{"compound": "magnesium mercury sulfide MgHg2S3", "space_group": "P3m1, #156", "system": "(11-20)-oriented surface, 8.2 Å thick film", "method": "LAK", "E_vac − E_VBM [eV]": 6.20}
{"compound": "ordered Sn0.5Ge0.5S2", "space_group": "P2/m, #10", "system": "free-standing 2D crystal, 1-layer", "method": "r2SCAN", "E_vac − E_VBM [eV]": 6.79}